First-principles data

N replacing C in CGeMn3 (I4/mcm) (1 out of 8) was studied in HSE06 hybrid DFT (remark: doubtful: it includes the strain energy of another functional's geometry), where its ΔE_sub equals -0.69 eV.

Within r2SCAN meta-GGA, Hf3PbZn2 (P4/mmm) is found to have an electronic density of states near the Fermi level (within about 0.4 eV) of 0.648 states/eV per atom.

Within HSE12s, Ca2InMgO (P4/mmm) (remark: doubtful: it includes the strain energy of another functional's geometry) is found to have an energy of mixing ΔE_mix (reference states: Ca3InO and Mg3InO, both in space group Pm-3m) of -11.57 meV/atom.

Within HSE06 hybrid DFT, the (100) surface of CrFeCo2 (I-4m2) (3.5 Å film) is found to have an electronic density of states near the Fermi level (within about 0.2 eV) of 0.223 states/eV per atom, an electron spin polarization in an energy window around EF of 22.82 % and a maximum local spin moment of 3.751 Bohr magnetons.

Within GGA-PBEsol, Mn8Ta3Ti (P3m1) is found to have a length of lattice vector a of 4.730 angstrom and a c lattice constant of 7.773 angstrom.

A neutral Sb vacancy (site 1 of 2) in MgSb4Te7 (P-3m1) (48-atom cell) was studied in HSE06+D3(BJ), where its calculated widest gap in the density of states around EF equals 0.500 eV and its calculated HOMO-LUMO energy gap ΔEHL equals 0.000 eV.

a BaMnP2Se8(10-10) slab (P-3) (10.5 Å thick) was studied in HSE06 hybrid DFT, where its maximum local spin moment equals 3.870 Bohr magnetons.

a Ga2In3P4Sb(11-20) slab (R3m) (6.2 Å thick) was studied in N12-SX, where its E_vac − E_VBM equals 5.35 eV.